A neutral native Sc interstitial in In1 N3 Sc4 (P6_3/mmc, #194) (48 atoms per supercell) was studied in DFT (LDA), where its density of states within about 0.4 eV of the Fermi energy equals 0.297 states/eV per atom.
Within hybrid DFT (HSE06), the (110) surface of KIn2ClBr2 (I4/mmm) (12.9 Å film) is found to have a theoretical direct gap Eg,dir of 2.938 eV.
Within BEEF-vdW, the (11-20) Au1 Ba2 N1 surface (R3m, #160) (6.0-Å-thick slab) (remark: doubtful: it includes the strain energy of another functional's geometry) is found to have a γ_surf of 0.5 J/m^2.
Measurements on Ga2Se3 (Cc) find a band gap of 2.04 eV (β, 77 K, indirect, electroabsorption). Within hybrid DFT (HSE06), monoclinic gallium sesquiselenide is found to have a theoretical largest eigenvalue gap in the neighborhood of the Fermi level of 2.145 eV and a theoretical HOMO-LUMO gap of 2.145 eV.
the (100) Cu1 Ga1 Pt2 surface (I4/mmm, #139) (6.0-Å-thick slab) was studied in hybrid DFT (HSE06) (remark: doubtful: the k-mesh, or the interpolation on it, may be too coarse), where its E_vac − EF equals 4.9 eV.
Within PET-OMat-S+D3(BJ) (machine-learned potential), As1 Au3 Ba6 P2 (Immm, #71) is found to have a V/N of 30 Å3/atom.
the (110) Ag8 Y3 surface (C2/m, #12) (7.6-Å-thick slab) was studied in HISS (remark: doubtful: the cells may differ in a second way, such as a distortion that only some of them made, so their differences needn't come from the stated change), where its E_vac − EF equals 3.7 eV.
Within DFT (PBEsol), Pt incorporated on the Pd sublattice (6-fold site) in Pd16 Se7 (I-43m, #217) (1 out of 32) is found to have a density of states within about 0.4 eV of the Fermi energy of 0.575 states/eV per atom.
the (10-10) Co2 Ga4 Ir1 Ni1 surface (R-3m, #166) (3.6-Å-thick slab) was studied in DFT (r2SCAN), where its density of states within about 0.2 eV of the Fermi energy equals 0.517 states/eV per atom, its spin polarisation in the vicinity of the Fermi level equals -3.70 % and its max. atomic spin moment ms equals 1.904 μB.
Within AM05, TaGe2 (tantalum digermanide) (P3_212, #153) is found to have a density of states within about 0.4 eV of the Fermi energy of 0.323 states/eV per atom.
N2 Sc1 Ti2 (Immm, #71) was studied in DFT (r2SCAN), where its cell length a equals 3.119 Å, its unit-cell parameter b equals 4.130 Å, its lattice parameter c equals 9.626 Å, its mass per unit volume equals 4.518 g cm⁻³, its nearest-neighbor distance averaged over all atoms equals 2.109 Å and its separation of the closest pair of atoms equals 2.075 Å.
The (110) surface of Sn2Zr3Se8 (C2/m) (6.7 Å film) was studied in DFT (r2SCAN), where its γ_surf equals 0.4 J/m^2.
Within DFT (r2SCAN), Ni incorporated on the Fe sublattice in Fe1 O3 Rb3 (C2/m, #12) (1 out of 4) is found to have a cell spin magnetic moment of 2 μB and a max. atomic spin moment ms of 3.683 μB.
Within DFT (r2SCAN), a neutral Ge vacancy in ordered Si0.5Ge0.125Sn0.375 (P3m1, #156) (32 atoms per supercell) is found to have a density of states within about 0.4 eV of the Fermi energy of 0.185 states/eV per atom.
the (010) Al2 As4 Ba2 Sr1 surface (C2/m, #12) (6.2-Å-thick slab) was studied in hybrid DFT (HSE06), where its theoretical direct gap Eg,dir equals 0.827 eV.
A neutral S-on-P antisite defect in a sheet of Au1 P1 S2 (32 atoms per supercell) was studied in hybrid DFT (HSE06) (remark: doubtful), where its IP equals 5.8 eV.
Within DFT (r2SCAN), Se incorporated on the Te sublattice in InTe (indium(II) telluride) (Fm-3m, #225) (1 out of 16) is found to have a cell length a of 6.210 Å, a mean dopant–neighbour distance over the 6 closest atoms of 3.014 Å and a relative change in mean atomic volume of -0.990 %.
Within HSEsol, a neutral Te vacancy (site 4 of 5) in Mo3 S3 Te5 V1 (P1, #1) (24 atoms per supercell) (remark: doubtful: the average over energy may be far from the value at the Fermi level itself, and can even change the other way) is found to have a density of states within about 0.4 eV of the Fermi energy of 0.100 states/eV per atom.
The (100) surface of Mg2Rh3In (Cmmm) (11.0 Å film) was studied in r²SCAN+D3(BJ), where its E_vac − EF equals 4.4 eV.
Within hybrid DFT (HSE06), the (100) C1 Hf3 N2 Nb1 surface (Imm2, #44) (11.1-Å-thick slab) (remark: doubtful: it includes the strain energy of another functional's geometry) is found to have a γ_surf of 1.7 J/m^2.
The (100) surface of PtZn3 (I4/mmm) (7.5 Å film) was studied in r²SCAN+SOC (remark: doubtful), where its density of states within about 0.2 eV of the Fermi energy equals 0.246 states/eV per atom.
Within hybrid DFT (HSE06), the (110) ordered Hg0.5Zn0.5Te surface (I-42d, #122) (13.4-Å-thick slab) is found to have an IP of 5.5 eV.
C incorporated on the O sublattice (next to 2 Ga and 1 Ir) in Ga1 Ir1 O4 (I4_1md, #109) (3.12% C-doped) was studied in DFT (PBEsol), where its density of states within about 0.4 eV of the Fermi energy equals 0.374 states/eV per atom.
ordered Cs1.5Rb0.5PdH2 (Amm2, #38) was studied in DFT (PBEsol), where its G_VRH equals 5.03 GPa, its E_Hill equals 13.56 GPa, its frequency of the highest optical mode at Γ in the computed cell equals 1714 cm^-1, its mixing energy relative to Cs2PdH2 and Rb2PdH2 in the I4/mmm structure equals 4.024 meV/atom, its Poisson's ratio (Hill) equals 0.347 and its polycrystalline longitudinal sound velocity equals 2.147 km/s.